Computed values

compound; case; functional; remark; adsorbate binding energy (negative = attractive) [eV]; coverage-induced change in adsorption energy from the clean surface (positive if weaker) [eV]
atomic chlorine adsorbed on ruthenium (0001) with zinc preadsorbed at 15.7 atoms/nm²; 1.02 nm² surface supercell; optB88-vdW//rev-vdW-DF2; the same calculation in rev-vdW-DF2 missed its lab check on clean surfaces; -3.24; 0.69
MoOCl3 on the (110) surface of molybdenum precovered with 10.7 CO species per nm²; 1.12 nm² surface supercell; RPBE//rev-vdW-DF2; "the same calculation in rev-vdW-DF2 missed its lab check on clean surfaces; an adsorbed state may be short-lived; it may split as it lands"; 2.69; 5.87
C2H4 adsorbed on the Ir(111) surface precovered with 5.8 × 10^14 N atoms/cm²; 1.03 nm² surface supercell; optB88-vdW//rev-vdW-DF2; the same calculation in rev-vdW-DF2 missed its lab check on clean surfaces; -1.08; 0.27